DFT results

| Compound | Space group | System | Theory | E_form [eV atom⁻¹] |
|---|---|---|---|---|
| VBaN2 | Cmce | - | r2SCAN | -1.29 |
| Hg4Mg6Ba | P-6m2 | - | r2SCAN | -0.34 |
| GaTlO3 | Pnma | no spin | r²SCAN+U | -1.49 |
| Al5FeMn4 | P4/mmm | - | r2SCAN | -0.30 |